PBEsol run on GdCoAgB2 (space group I-4m2, no. 119) finished: volume per atom = 12.5 Å^3/atom
PBEsol run on ordered Sn0.5Si0.5O2 (space group P2_1/c, no. 14), 2 GPa finished: volume per atom = 9.8 Å^3/atom
PBE run on AlH3 (space group R-3c), -2% uniaxial strain along [0001] finished: frequency of the lowest Γ-point optical mode (negative values denote imaginary frequencies) = 312.2 1/cm
PBEsol+D3(BJ) run on ordered Rb0.5K0.5O4Br (space group R3m, no. 160) (remark: doubtful: it includes the strain energy of another functional's geometry) finished: ΔEf = -0.39 eV/atom
PBEsol run on ordered W0.75Mo0.25 (space group Cmmm, no. 65) finished: ΔEf = 0.00 eV/atom
revPBE run on AgCoO2 (space group R-3m, no. 166), at the lattice parameters of NaCoO2 finished: elastic constant C44 = 21.02 GPa, ν_VRH = 0.422
PBEsol run on ordered SnS0.5Se0.5 (space group P4/mmm, no. 123), at the lattice parameters of Pb2SSe finished: G_Hill = 27.06 GPa, isotropic Young's modulus in the Voigt–Reuss–Hill (VRH) scheme = 66.55 GPa, elastic constant C11 = 76.94 GPa, elastic constant C12 = 38.99 GPa, elastic constant C13 = 8.03 GPa, elastic constant C33 = 105.5 GPa
PBE+D3(BJ) run on Ca2CdSnCl8 (space group P4mm, no. 99), 1.5 GPa finished: lattice parameter a = 4.909 angstrom, unit-cell parameter c = 12.91 angstrom, density ρ = 3.175 g/cm^3, mean nearest-neighbour distance = 2.681 angstrom, shortest Ca–neighbor distance in the first coordination shell = 2.634 angstrom, maximum distance from Ca to its first-shell neighbors = 3.472 angstrom